Calculated properties

monoclinic HfO2 (P21/c), point defect P_i, charge +3 by DFT (PBEsol) -> on-site force constant of P (softest direction) 32.5 eV/Å², on-site force constant of P (intermediate direction) 38.9 eV/Å², on-site force constant of P (stiffest direction) 46.2 eV/Å²